DFT results

Q: What does DD-PBE0 on HSE06 geometries give for the complex formed by an aluminum vacancy and germanium substituting for aluminum in alpha-aluminum(III) oxide (R-3c) (charge -1, spin 1/2, about C1 symmetry, nucleus: Al with 6 O at 1.86 to 1.94 Å, 1.89 Å from the atom with the most spin) (remark: the isotropic part lacks core polarization)?
A: The a_iso(²⁷Al) is -20.0 MHz and the b(²⁷Al) = (A∥ − A_iso)/2 is 1.14 MHz.